Simulation summary

crystal; symmetry; case; theory; result; measured
AgCuS; P63/mmc; in the unit cell of NaCuS; vdW-DF2; lowest zone-center optical phonon frequency (negative if imaginary) -50.21 cm⁻¹; -
Mn2CoGa; F-43m; +1.6% biaxial strain in the (111) plane; DFT-r2SCAN; lowest zone-center optical phonon frequency (negative if imaginary) 152.8 cm⁻¹; -
stannite Cu2ZnGeTe4; -; -; DFT-PBEsol; lowest zone-center optical phonon frequency (negative if imaginary) 51.28 cm⁻¹; -
GeF4; I-43m; under 4 GPa pressure; vdW-DF-cx; lowest zone-center optical phonon frequency (negative if imaginary) 143.7 cm⁻¹; -
Sc2BiS4; C2/m; -; DFT-r2SCAN; lowest zone-center optical phonon frequency (negative if imaginary) -58.10 cm⁻¹; -
K2YTlI6; R3; -; DFT-r2SCAN; "lowest zone-center optical phonon frequency (negative if imaginary) 28.09 cm⁻¹; ⟨ε∞⟩ 3.485; directionally averaged long-wavelength refractive index 1.867; optical anisotropy Δn (ne − no) 0.004"; -
TaMo3Ni2; Fmm2; -; DFT-HSE06; lowest zone-center optical phonon frequency (negative if imaginary) 75.78 cm⁻¹; -
Cu3TaSSe3; R3m; -; DFT-r2SCAN; "lowest zone-center optical phonon frequency (negative if imaginary) 75.57 cm⁻¹; direction-averaged lattice contribution to the thermal conductivity at 300 K 5.076 W/mK; lattice contribution to the thermal conductivity normal to the c axis at 300 K 5.137 W/mK; c-axis phonon thermal conductivity κph at T = 300 K 4.954 W/mK; average lattice thermal conductivity of the isotopically pure crystal at 300 K 5.137 W/mK"; -
SrHfO3; Cmcm; in the unit cell of SrPtO3; DFT-HSE06; lowest zone-center optical phonon frequency (negative if imaginary) 58.84 cm⁻¹; -
Sc2Ni2Ge; Immm; +2% (010) biaxial strain; DFT-HSE06; lowest zone-center optical phonon frequency (negative if imaginary) 119.7 cm⁻¹; -
Cs2ZrCl6; P-3m1; uniaxial strain ε = +1.5% along [1-100]; DFT-HSE06; lowest zone-center optical phonon frequency (negative if imaginary) 34.64 cm⁻¹; -
Zn2Ga2O5; R3m; -; r2SCAN+D4; "lowest zone-center optical phonon frequency (negative if imaginary) 63.57 cm⁻¹; ⟨ε∞⟩ 4.033; directionally averaged long-wavelength refractive index 2.008"; -
HgZnS2; Pna21; -; DFT-HSE06; lowest zone-center optical phonon frequency (negative if imaginary) 33.25 cm⁻¹; -
Pt7Sn; Fm-3m; -; DFT-HSE06; lowest zone-center optical phonon frequency (negative if imaginary) 64.92 cm⁻¹; -
WMoRu3Rh3; Amm2; -; PET-OMAD-S (machine-learned potential); lowest zone-center optical phonon frequency (negative if imaginary) 103.2 cm⁻¹; -
VO2(R); -; +1.5% (110) biaxial strain; SevenNet-0 (machine-learned potential); lowest zone-center optical phonon frequency (negative if imaginary) -138.8 cm⁻¹; -
Hf2Ti2Al3; P6/mmm; -; HISS; lowest zone-center optical phonon frequency (negative if imaginary) 119.7 cm⁻¹; -
Ba3Sc4O9; R-3; -; MACE-MPA-0+D3(BJ) (machine-learned potential); lowest zone-center optical phonon frequency (negative if imaginary) 59.48 cm⁻¹; -
PbBrI; R-3m; (0001) plane strained biaxially by +2%, remaining dimensions unchanged; PET-OMAD-S+D3(BJ) (machine-learned potential); lowest zone-center optical phonon frequency (negative if imaginary) 17.03 cm⁻¹; -
Zr2TiSiO8; Imm2; -; DFT-PBEsol; "lowest zone-center optical phonon frequency (negative if imaginary) -61.63 cm⁻¹; ⟨ε∞⟩ 5.547; directionally averaged long-wavelength refractive index 2.355"; -
InSnTe3; P-31m; -; DFT (LDA); lowest zone-center optical phonon frequency (negative if imaginary) 25.37 cm⁻¹; -
LiAu2Si; Fm-3m; -; WC; lowest zone-center optical phonon frequency (negative if imaginary) 86.86 cm⁻¹; -
Hf3SnO8; I-42m; -; DFT-PBEsol; lowest zone-center optical phonon frequency (negative if imaginary) 54.26 cm⁻¹; -
Cd3Te2Cl2; I213; -; DFT-r2SCAN; "lowest zone-center optical phonon frequency (negative if imaginary) 23.48 cm⁻¹; ⟨ε∞⟩ 5.593; directionally averaged long-wavelength refractive index 2.365; optical anisotropy Δn (ne − no) 0.000"; -
CsKCaH4; I4mm; -; PBEsol+D3(BJ); "lowest zone-center optical phonon frequency (negative if imaginary) 66.12 cm⁻¹; ⟨ε∞⟩ 3.325; directionally averaged long-wavelength refractive index 1.824; optical anisotropy Δn (ne − no) -0.016"; -
ilmenite-type ZnTiO3; -; -; DFT-r2SCAN; "lowest zone-center optical phonon frequency (negative if imaginary) 138.1 cm⁻¹; direction-averaged lattice contribution to the thermal conductivity at 300 K 6.484 W/mK; lattice contribution to the thermal conductivity normal to the c axis at 300 K 6.845 W/mK; c-axis phonon thermal conductivity κph at T = 300 K 5.761 W/mK; average lattice thermal conductivity of the isotopically pure crystal at 300 K 6.542 W/mK"; -
CaLaPdGa; F-43m; -; DFT-HSE06; lowest zone-center optical phonon frequency (negative if imaginary) 44.89 cm⁻¹; -
ScAgS2; P3m1; -; DFT-r2SCAN; lowest zone-center optical phonon frequency (negative if imaginary) 46.14 cm⁻¹; -
LaHfBiO6; P312; -; DFT-PBEsol; "lowest zone-center optical phonon frequency (negative if imaginary) 71.29 cm⁻¹; ⟨ε∞⟩ 4.912; directionally averaged long-wavelength refractive index 2.216; optical anisotropy Δn (ne − no) -0.276"; -
wurtzite ZnS; P63mc; +0.75% shear strain between [0001] and [1-100]; SG4; "lowest zone-center optical phonon frequency (negative if imaginary) 65.33 cm⁻¹; ⟨ε∞⟩ 5.955; directionally averaged long-wavelength refractive index 2.440"; unstrained ZnS (phase not stated): electronic permittivity 5.2 (optical dielectric constant), refractive index 2.37 (single value)
Ca2Sn3Al; Cm; in the unit cell of Ca2Ga3Al; DFT-PBEsol; lowest zone-center optical phonon frequency (negative if imaginary) 60.80 cm⁻¹; -
ScRh3; P63/mmc; -; DFT-HSE06; lowest zone-center optical phonon frequency (negative if imaginary) 109.4 cm⁻¹; -